a free-standing (010) film of 6 cation layers cut from non-polar orthorhombic (Pbcn) ZrO2 (indexed on a 5.0 × 5.6 × 5.2 Å cell, with 1 H2O taken up on each face per 26 Å² cell) was studied in r2SCAN+rVV10 (remark: the same calculation in HSE06 missed its lab check; the Pbcn crystal isn't quite a minimum; it may have no barrier to the lower form; sensitive to the arrangement of H; only metastable; the k-mesh can miss a band edge), where its average bulk-referenced IP of the two surfaces equals 7.54 eV. a free-standing (10-10) film of 4 cation layers cut from hexagonal (P-3m1) La2O3 (indexed on a 3.9 × 3.9 × 6.1 Å cell, 2×1 cell, with 2 H2O taken up on each face per 48 Å² cell) was studied in one-shot HSE06 on r2SCAN+rVV10 orbitals and geometries (remark: not checked against measurements; sensitive to the arrangement of H; the k-mesh can miss a band edge), where its E_vac − E_VBM at the surface with the higher E_vac equals 6.30 eV, its ionisation potential referenced to the lower of the two faces' vacuum levels equals 6.07 eV, its electron affinity of the surface with the higher vacuum level equals 0.95 eV, its electron affinity of the surface with the lower vacuum level equals 0.73 eV and its calculated band gap E_g (counting any surface states) equals 5.35 eV. Within one-shot HSE06 on r2SCAN+rVV10 orbitals and geometries, a free-standing (100) film of 8 cation layers cut from tetragonal (P42/nmc) HfO2 (indexed on a 3.6 × 3.6 × 5.2 Å cell, 2×1 cell, bare) (remark: not checked against measurements; it may have no barrier to the lower form; only metastable; the k-mesh can miss a band edge) is found to have an E_vac − E_VBM at the surface with the higher E_vac of 7.53 eV, an ionisation potential referenced to the lower of the two faces' vacuum levels of 5.93 eV, an electron affinity of the surface with the higher vacuum level of 3.45 eV, an electron affinity of the surface with the lower vacuum level of 1.85 eV and a calculated band gap E_g (counting any surface states) of 4.08 eV. Within one-shot HSE06 on r2SCAN+rVV10 orbitals and geometries, a substrate-free TiO2 film (tetragonal rutile, P42/mnm) with (101) orientation and 6 layers of cations (2×1 cell, on both faces each of 1 O replaced by 2 Cl, 50 Å² cell) (remark: not checked against measurements; the k-mesh can miss a band edge) is found to have a mean ionization potential (IP) of the top and bottom surfaces of 8.80 eV.